[LDA] Ge3S2Sb6SeTe9, 2D slab (remark: doubtful: it includes the strain energy of another functional's geometry): mixing enthalpy ΔH_mix with respect to GeSb2SeTe3 and GeSb2STe3 in the same 2D structure = 2.728 meV atom⁻¹